Calculated properties

crystal  symmetry  system  method  remark  result
W substituting for Se in an isolated 2H-WSe2 monolayer biaxially compressed by 2%  -  -  rev-vdW-DF2  -  most stable charge state for E_F at midgap 0.00 e
bixbyite In2O3  Ia-3, no. 206  substitutional As impurity at the In site (As_In), charge +2, on the In site with 6 O at 2.18 Å, atom: O with 1 As at 1.88 Å and 3 In at 2.25 to 2.35 Å, 1.9 Å from the defect  PBEsol ΔSCF on r²SCAN geometries  such values missed their lab check  O 1s core-level binding energy shift from the defect-free crystal 1.17 eV
a-SiO2 functionalized with OH at 4.1 groups/nm²  -  C atom (in a molecule with no bond to the surface; bonded to H, O and C) of intact adsorbed butanal, at a coverage of 0.69/nm²  r²SCAN on r²SCAN+rVV10 geometries  one small patch, and a learned potential made the glass; the surface is metastable, as it has a lower form; at best metastable, as a reacted form is lower; less sure, as electrons probably drifted into a level that the hole pulls down  Bader charge of C with the core hole (hole charge included) -0.07 e; number of electrons gained by the adsorbate on core-hole formation from Bader analysis, which overestimates the charge transfer 0.11
hexagonal La2O3  P-3m1, no. 164  substitutional Ge impurity at the La site (Ge_La)  r²SCAN with HSE06 band edges  r2SCAN misplaces the host's 4f levels; the host's gap may be too narrow; this method missed its lab check  charge-state transition level (+/-) referenced to the VBM 3.24 eV; charge-state transition level (+/-) under the CBM 2.05 eV
dissociation of adsorbed BN(CH3)2 into adsorbed N(CH3)2 and B on W(110)  -  -  rev-vdW-DF2  not checked against measurements  ΔE of reaction with adsorbates at infinite separation 0.44 eV
RhAl  Pm-3m  free-standing 1.8 nm thick (111) film, 21 atomic layers, both faces Al-terminated, 300 K, current along [10-1]  RPBE on rescaled r²SCAN geometries  not checked against measurements  width-normalised Sharvin conductance G_Sh/W 10.5 G₀/nm; ballistic conductance per unit area 0.444 ×10¹⁵ S/m²; ballistic conductance per unit area relative to bulk 1.06; σ/σ_bulk (same constant τ) 0.776
the gas-phase dissociative electron attachment e⁻ + ZrOBr2 → ZrBr2 + O⁻  -  -  ωB97M-V//ωB97X-D3(BJ)  not checked against measurements  minimum energy thermochemically required for the reaction at 0 K 6.09 eV
a free-standing (001) film of 6 cation layers cut from polar orthorhombic (Pca21) Hf0.5Zr0.5O2  -  polar axis c, Hf and Zr in alternate planes, with 2 H2O taken up on each face per 26 Å² cell, faces named by its polarization as cut  r²SCAN on r²SCAN+rVV10 geometries  not checked against measurements; the film left that phase as it relaxed, and what it became depends on the search  surface excess energy per unit area relative to the parent crystal and gaseous H2O at 0 K, averaged over both sides -0.160 J m⁻²; total energy referenced to the bulk monoclinic (P21/c) crystal and isolated H2O molecules at T = 0 K 11.3 meV per cation
a free-standing (-201) film of 6 cation layers cut from β (C2/m) Ga2O3  -  indexed on a 12.2 × 3.0 × 5.8 Å cell, 2×1 cell, with 2 H2O taken up on each face per 45 Å² cell  one-shot HSE06 on r²SCAN+rVV10 orbitals and geometries  not checked against measurements; sensitive to the arrangement of H; the k-mesh can miss a band edge  E_vac − E_CBM(bulk) averaged over both faces 4.72 eV
gas-phase reaction Ge(vinyl)4 → GeH(vinyl)3 + C2H2  -  -  transition-state theory on r²SCAN-D4//PBE0-D3(BJ)  not checked against measurements; a lower saddle may have been missed  base-10 logarithm of the high-pressure limiting rate constant (in s⁻¹) at 200 °C -23.9; base-10 logarithm of the high-pressure limiting rate constant (in s⁻¹) at 300 °C -17.3; base-10 logarithm of the high-pressure limiting rate constant (in s⁻¹) at 400 °C -12.7
hydrogen interstitial in low-density a-InGaZnO4 with a density of 5.24 g cm⁻³  -  realization no. 4 of the 168-atom cell  HSE06 + transition-state theory with r²SCAN prefactors  a learned potential made the glass; the activation energy is too high, to judge by measurements  diffusion activation energy of the defect (charge state +1, 100–400 °C) 1.21 eV; log10 of the diffusion pre-exponential factor D_0 in cm²/s, charge state +1, 100 to 400 °C -2.5
clean Mo(110)  -  reaction MoCl5 → MoCl4* + Cl* at a full inhibitor layer of pyridine (bound by pyridine → C5H4N* + ½ H2; 4.6 per nm²), 1.54 nm² slab cell, gas phase at 10 Pa  transition-state theory on optB88-vdW//r²SCAN+rVV10  not checked against measurements; each molecule is taken to wait as the bound ion; other bonds change too; the adsorbed precursor is ionized, so this holds only at about one per cell; the product can fall back, so it assumes a further step that takes 1 s; with estimated vibrations  log₁₀ of the net reaction rate per surface site (s⁻¹) at 250 °C, side reactions ignored -7.1; log₁₀ of the net reaction rate per surface site (s⁻¹) at 400 °C, side reactions ignored -5.8; log₁₀ of the net reaction rate per surface site (s⁻¹) at 550 °C, side reactions ignored -5.2
amorphous Al2O3 with 7.2 OH per nm²  -  reaction PhCOOH → C7H5O2* + H* (by O-H scission; PhCOOH = benzoic acid), 1.11 nm² cell  optB88-vdW//r²SCAN+rVV10  r2SCAN+rVV10 missed its lab check on barriers; one patch of a glass that a learned potential made; other bonds change too; the slab has a lower form  E_TS relative to the separated reactants -1.29 eV
hydroxylated m-ZrO2(-111) surface (4.5 bridging OH/nm²)  -  reaction O-H* + Ru(EtCp)2 → O-Ru(EtCp)* + EtCpH (Ru(EtCp)2 = bis(ethylcyclopentadienyl)ruthenium) at a full inhibitor layer of butylphosphonic acid (bound by BuPO3H2 + OH* → PC4H10O3* + H2O; 4.5 per nm²), 1.33 nm² slab cell, gas phase at 10 Pa  transition-state theory on ωB97M-V//r²SCAN+rVV10  not checked against measurements; from a constrained structure, not a true saddle; the final products' energy is unknown; the reference layer relaxed to a lower form; with estimated vibrations  log₁₀ of the net reaction rate per surface site (s⁻¹) at 150 °C, side reactions ignored -113.5; log₁₀ of the net reaction rate per surface site (s⁻¹) at 250 °C, side reactions ignored -92.1; log₁₀ of the net reaction rate per surface site (s⁻¹) at 350 °C, side reactions ignored -77.6
elementary step CH2CCH2* + * → CH2CCH* + H* on NiSi2(111) with Si termination  -  -  RPBE//rev-vdW-DF2  not checked against measurements  ΔE of reaction with adsorbates at infinite separation 0.78 eV
dissociation of adsorbed cyclo[C(CHC)CHCHCHCHCH] into cyclo[C(CHC)CHCCHCHCH]* and H* on Ru(10-11)  -  -  harmonic transition-state theory on optB88-vdW//rev-vdW-DF2  the same calculation in rev-vdW-DF2 missed its lab check on barriers  log10 of the forward rate coefficient in s⁻¹ at 200 °C 4.8; log10 of the forward rate coefficient in s⁻¹ at 300 °C 6.3; log10 of the forward rate coefficient in s⁻¹ at 400 °C 7.3; log10 k_b (s⁻¹ per site, unit coverages) at 300 °C 8.0
antiparallel PtS2/HfS2 heterobilayer with AbC AcB stacking (PtS2 on top)  -  atomic planes listed from the bottom, A/B/C for anions, layers strained to share one in-plane unit cell  r²SCAN+rVV10  not checked against measurements  theoretical VBM–CBM gap 1.28 eV
amorphous HfO2 with 6.7 OH per nm²  -  tricarbonyl(trimethylenemethane)ruthenium adsorbed on a full inhibitor layer of (dimethylamino)trimethylsilane (bound by SiMe3(NMe2) + H* → SiC3H9* + C2H7N; 2.5 per nm²), 1.19 nm² cell  transition-state theory on optB88-vdW//r²SCAN+rVV10  not checked against measurements; one patch of a glass that a learned potential made; with estimated vibrations  activation energy of non-dissociative desorption at 250 °C (Arrhenius) 0.79 eV; log10 of the molecular desorption rate constant in s⁻¹ at 150 °C 8.2; log10 of the molecular desorption rate constant in s⁻¹ at 250 °C 10.0; log10 of the molecular desorption rate constant in s⁻¹ at 350 °C 11.2
gaseous 1,2,4,5-C6H2F4  -  name: 1,2,4,5-tetrafluorobenzene  r²SCAN-D4//ωB97X-D3(BJ)  this method's mean absolute error is over its lab check's limit; the ion is at best metastable  adiabatic electron affinity EA_ad -0.12 eV
nickel cluster (n = 5) on a bare AlN(10-10) substrate  -  most favorable adsorption geometry found, cluster unreacted with the surface  rev-vdW-DF2  the same calculation in r2SCAN+rVV10 missed its lab check  −E_form per atom of the adsorbed cluster, relative to isolated adatoms (positive = stable) 0.95 eV; energy to remove one atom from the cluster as an isolated adatom 1.36 eV; formation energy per atom relative to the bulk metal 1.07 eV; ΔE of fission into supported clusters of size 3 and 2 1.04 eV
gas-phase reaction In(NEt2)3 + H2O → In(NEt2)2(OH) + HNEt2  -  -  ωB97M(2)//PBE0-D3(BJ)  not checked against measurements; the saddle lies below the separated products; the reactants first form a complex; the barrier from the reactants' complex may be much higher  ΔH^‡ at 298 K for one step, referenced to isolated reactants -50.5 kJ mol⁻¹
aqueous conversion of [VO(C2HO4)(OH)(H2O)2]⁺ (distorted octahedral, singlet, ligand bound by 2 carboxyl O, protonated at carboxyl O) to [VO(C2HO4)(OH)(H2O)3]⁺ (octahedral, singlet, ligand bound by 1 carboxyl O, protonated at carboxyl O)  -  balanced by liquid water; ligand, in any protonation state: oxalate  ωB97M-V/SMD//B3LYP-D4 with no outer waters  not checked against measurements  change in standard Gibbs free energy at 25 °C 17.3 kJ mol⁻¹
wurtzite AlN alloyed with Ca and V at 33.3% and 16.7% of the cation sites, respectively  -  zero pressure, one Al24Ca16V8N48 SQS  LDA  the same calculation in r2SCAN+rVV10 missed its lab check  squared thickness-mode coupling factor k_t² 3.5 %
amorphous oxide of In and Ga in the atomic ratio 3:1  -  O atom (bonded to 3 In and 1 Ga; 3.33 Å from the defect) at an O vacancy holding one H (charge +1; as H on metal; the missing O was bonded to 3 In and 1 Ga; nearest metals In at 2.0 Å, In at 2.2 Å, In at 2.3 Å, Ga at 2.9 Å and In at 3.7 Å)  r2SCAN  not checked against measurements; a learned potential made the glass; without the cell's charged background, about 0.2 eV higher per unit of positive charge; with the core hole its sign may differ  initial-state O 1s binding energy relative to the average for oxygen in the defect-free film 0.69 eV; initial-state O 1s core-level binding energy shift relative to the same atom in the defect-free structure 0.05 eV
Hf5NiSn3  P63/mcm, no. 193  r2SCAN-relaxed structure  PBEsol + Boltzmann transport with a constant mean free path  the same calculation in r2SCAN missed its lab check; a component's sign depends on the scattering that is assumed; so anisotropic that a polycrystal's value can lie far from the mean  ordinary Hall effect (OHE) coefficient in a weak a-axis magnetic field at 295 K (negative for electrons) -0.745 ×10⁻¹⁰ m³/C; low-field ordinary Hall coeff. (295 K, B ∥ c, n-type negative) 0.882 ×10⁻¹⁰ m³/C; orientationally averaged weak-field ordinary Hall coefficient at 295 K -0.203 ×10⁻¹⁰ m³/C
Co  Fm-3m  Cr on Co's site  RPBE  this method missed its lab check  formation energy change ΔE_form for a -1.5% hydrostatic change in cell volume 11 meV; formation energy change ΔE_form for a +1.5% hydrostatic change in cell volume -12 meV; strain-induced change in formation energy, (111) biaxial strain of -2% 22 meV; strain-induced change in formation energy, (111) biaxial strain of +2% -21 meV; ΔE_f at -1% strain under uniaxial stress along [100] 2 meV; ΔE_f at +1% strain under uniaxial stress along [100] -2 meV
Ni2Si  Pnma, no. 62  one F atom captured by the Si monovacancy, F in 10-fold Ni coordination  r2SCAN  -  minimum F-Ni distance 2.26 Å; off-centre distance of fluorine from the closest ideal silicon site (vacated) 0.17 Å
CHF3 on clean NiAl(110)  -  intact molecule, surface coverage 1.08 nm^-2  r²SCAN+rVV10  -  adsorbate net charge from Bader analysis -0.05 e; work function change upon adsorption 0.27 eV
amorphous In-Zn oxide (In:Zn = 2:1)  -  In atom (bonded to 5 O at 2.12 to 2.21 Å), defect-free, quenched sample 2  r²SCAN with semicore states  such values missed their lab check, which had only other elements; a learned potential made the glass  ¹¹⁵In quadrupolar coupling constant C_Q 309 MHz
diamond cubic Si  Fd-3m  B on Si's site next to Zn on Si's site, charge 0, spin 1/2, about Cs symmetry, nucleus: Si with 4 Si at 2.36 to 2.37 Å, 3.81 Å from the atom with the most spin, mean of 2 alike, the lower in isotropic coupling's size of 2 such  DD-PBE0 on HSE06 geometries  the ground state is unsure; probably depends on the cell's size  N↑ − N↓ in the atom's Voronoi cell 0.018 electrons
fluorite CaF2  -  H interstitial (H_i), ground-state configuration in each charge state  HSE06  not checked against measurements  triply degenerate eigenvalue of the elastic dipole tensor (q = -1, E_F = E_v, > 0 for dilatation of the crystal) 4.5 eV
gas-phase ion-pair formation e⁻ + SiH3(SiMe3) → SiH2(SiMe3)⁺ + H⁻ + e⁻  -  -  B2GP-PLYP-D3(BJ)//ωB97X-D3(BJ)  not checked against measurements  minimum energy thermochemically required for the reaction at 0 K 10.16 eV